DFT results

surface dissociation step C2H4* + * → CH2CH* + H* on Al/Rh-terminated RhAl(110)
functional: optB88-vdW//rev-vdW-DF2
remark: not checked against measurements
surface reaction energy ΔE, each adsorbate in its own cell: 0.37 eV

Bi3Sr2 in Pnna, crystal structure from r²SCAN, lattice constants ordered c < b < a
functional: HSE06 + Boltzmann transport with a constant mean free path
remark: not checked against measurements; without dispersion, so weakly bound layers or chains may lie too far apart
Δρ_⊥/ρ_0 (orbital, averaged over three axes, Bλ = 100 T·nm): 3.3 %
Δρ_⊥/ρ_0 (orbital, averaged over three axes, Bλ = 1000 T·nm): 130 %
orbital Δρ_∥/ρ_0 averaged over three axes at Bℓ = 100 T·nm: 0.94 %
orbital Δρ_∥/ρ_0 averaged over three axes at Bℓ = 1000 T·nm: 9.0 %